Computed values

| compound | symmetry | system | theory | work function Φ [eV] |
|---|---|---|---|---|
| BaPtBi₃ (010) | Pmn2₁, no. 31 | 6.5 Å film | PBEsol | 3.33 |
| SrPtAgGa2 | P4/nmm | (100) surface, 8.8 Å film | HSE06 | 3.59 |
| NaSr3Sb2H | Immm | (100) surface, 11.8 Å film | r²SCAN | 3.28 |
| Pt7Ag6 | R-3m | (10-11) surface, 13.5 Å film | HISS | 4.71 |